DFT results

The solute Zn on the (111) surface of Cu [Fm-3m] (unreconstructed, with the B step (close-packed, with a triangular microfacet), on the vicinal (332) surface with terraces 11.7 Å wide, one Zn per 7.6 Å of step, with Zn in place of a top-layer Cu atom in the terrace's middle) was studied in DFT (PBEsol) (remark: converged only to about 0.04 eV), where its change in work function (Φ − Φ_clean) equals 0.03 eV.